Computed values

compound	space group	theory	result
Al₆Fe₆Ti	Immm, orthorhombic	DFT-r2SCAN	mean Bader charge (Ti) 1.27 e; mean Bader charge (Fe) -1.41 e; mean Bader charge (Al) 1.20 e
GaYGe	Cc, monoclinic	DFT-r2SCAN	electrons per atom (filled shells, Y 4d) 2.2; band centre from the Fermi level (filled shells, Y 4d) -2.79 eV; electrons per atom (filled shells, Ga 4s) 1.0; band centre from the Fermi level (filled shells, Ga 4s) -7.99 eV; electrons per atom (filled shells, Ga 4p) 2.2; band centre from the Fermi level (filled shells, Ga 4p) -4.21 eV